Calculated properties

rVV10 run on Sn4NF4Cl (space group Cm, No. 8) finished: lowest zone-center optical phonon frequency (negative if imaginary) = 22.01 cm⁻¹
PET-OMat-S (machine-learned potential) run on Pt12ZnAl3 (space group P4/mmm) finished: lowest zone-center optical phonon frequency (negative if imaginary) = 41.67 cm⁻¹
LDA run on Na3BrI2 (space group P4/mmm) (remark: doubtful) finished: lowest zone-center optical phonon frequency (negative if imaginary) = -37.66 cm⁻¹
PBE+D3(BJ) run on 2H-WSe2 finished: lowest zone-center optical phonon frequency (negative if imaginary) = 26.39 cm⁻¹, mean electronic dielectric constant ε_∞ = 13.06
PET-OMat-S (machine-learned potential) run on LiMgAuSn (space group F-43m, No. 216), in the unit cell of LiMgPdSn finished: lowest zone-center optical phonon frequency (negative if imaginary) = 117.8 cm⁻¹
SevenNet-l3i5 (machine-learned potential) run on Pt3Zn (space group Pm-3m), on the lattice of Ag3Zn finished: lowest zone-center optical phonon frequency (negative if imaginary) = -43.22 cm⁻¹
PET-OMat-S (machine-learned potential) run on PtNi4 (space group R-3m) finished: lowest zone-center optical phonon frequency (negative if imaginary) = 65.10 cm⁻¹
r2SCAN+rVV10 run on HfSSe (space group P21/m, No. 11) finished: lowest zone-center optical phonon frequency (negative if imaginary) = 59.30 cm⁻¹
GGA-PBEsol run on GeSi7 (space group Pmm2, No. 25), [100], [010] shear strain component = +1.5% finished: lowest zone-center optical phonon frequency (negative if imaginary) = 102.8 cm⁻¹
LDA run on ScSb3Se4Te2 (space group R3m) finished: lowest zone-center optical phonon frequency (negative if imaginary) = 22.47 cm⁻¹
MACE-MPA-0 (machine-learned potential) run on AgHg2InSe4 (space group Cm, No. 8) finished: lowest zone-center optical phonon frequency (negative if imaginary) = 18.23 cm⁻¹
PBE+D3(BJ) run on PtS2 (space group P-3m1), -0.5% uniaxial strain along [11-20] finished: lowest zone-center optical phonon frequency (negative if imaginary) = 293.9 cm⁻¹